Simulation summary

As vacancy in the interfacial region between HfO2 and the In-terminated InAs(001) substrate, distance into InAs from interface 1 of 1.9 Å, interface 1 being the upper (001) face of InAs with cation termination, against HfO2, neighbours 4 In; DFT-HSE06 (remark: one site in one model; one charge is only metastable; includes a wider rearrangement of the stack; not converged with the cell's size; this method missed its lab check; includes rebonding); defect level above the InAs VBM for a change of charge from -2 to -1 with atoms frozen in the initial-state geometry: 0.51 eV; relaxation energy after the vertical transition from charge -2 to -1: 0.73 eV; configuration-coordinate difference ΔQ between the -1 and -2 charge states: 17.1 amu^½ Å